| Formula | Symmetry | Case | Method | Result |
|---|---|---|---|---|
| In2BiSbS4 | C2/m | - | PET-OMat-S (machine-learned potential) | bulk modulus B0 44 GPa |
| TaReSe3Te | P3m1 | - | LDA | volume 20.5 Å3/atom |
| 10H-ZnS | P63mc | uniaxial strain ε = +2.4% along [0001] | PBE | mean strain normal to the load axis -0.522 % |
| InAlAsSb | R3m | biaxial ε∥ = -2.4%, (0001) plane | PBEsol | calculated electronic band gap 0.00 eV |